DFT results

In₄SiGe₃O₁₄ [#166] (-3% strain along the [11̄00] axis, no transverse cell relaxation) was studied in PBE (remark: doubtful), where its hole mass (harmonic mean over directions) equals 1.540 m_e.
Within r²SCAN+rVV10, HfPtS₄ [#10] ((100) plane strained biaxially by -2.4%) is found to have a hole mass (harmonic mean over directions) of 0.643 m_e, an energy relative to the unstrained cell of 12.67 meV/atom and a mean in-plane stress, positive in tension of -4.103 GPa.
Hf₂Zr₄Ni₃Pt₃Ge₆ [#115] was studied in PBEsol, where its hole mass (harmonic mean over directions) equals 0.507 m_e.
Within SCAN, BaPbCl6 [R-3m] is found to have a hole mass (harmonic mean over directions) of 1.587 m_e.